Computed values

At the RPBE//rev-vdW-DF2 level, the reaction CH2C(O)CHC(CH)O* + O* → CH2C(O)CHC(C)O* + OH* on Ru(0001) shows an energy barrier measured from the isolated adsorbed reactants of 1.48 eV.
According to optB88-vdW//rev-vdW-DF2, the reaction MoO2Br2* + H* → MoO2Br* + HBr* on Mo(110) (remark: the same calculation in rev-vdW-DF2 missed its lab check; only an estimate, as no saddle converged; the top lies below the separated reactants or products) has an energy barrier measured from the isolated adsorbed reactants of 2.14 eV.
At the RPBE//rev-vdW-DF2 level, the reaction IrCp(CO)2* + H* → Ir(CO)2* + CpH* on Ir(211) (remark: a pose with a barely broken bond is lower; the saddle is only one stage's, and another may be higher; DFT didn't follow the whole path) shows an energy barrier measured from the isolated adsorbed reactants of 0.76 eV.